DFT results

Crystal; Symmetry; System; Method; Remark; Apparent carrier density from the size of the mean Hall coefficient at 295 K [×10²² cm⁻³]; Hall mobility at 295 K per nm of mean free path [cm²/(V s)]
Cu₄Y₃Ge₄; Immm; r²SCAN geometry, a < b < c setting; r2SCAN + Boltzmann transport with a constant mean free path; "this method missed its lab check; so anisotropic that a polycrystal's value can lie far from the mean"; 0.727; 2.82